Computed values

compound & space group & case & method & remark & result \\
\hline
NbWS₄ (niobium tungsten sulfide) & - & 2D sheet & DFT (LDA) & - & vacuum work function 6.12 eV \\
ZrSiC₂ & #186 & (10-10) surface plane, 8.6 Å slab & DFT-PBE & - & E_vac − E_CBM 2.46 eV \\
CrB-type CaSi & - & (100) surface plane, 11.2 Å slab & DFT-PBEsol & - & nearest-neighbor distance averaged over all atoms 2.726 angstrom; slab thickness between the outermost nuclei 9.022 angstrom; shortest interatomic distance 2.356 angstrom \\
MoSeS & #164 & neutral missing Mo atom (next to 6 Se), 36-atom supercell & rev-vdW-DF2 & doubtful & M_tot per cell 0.138 μ_B; maximum local spin moment 0.015 μ_B \\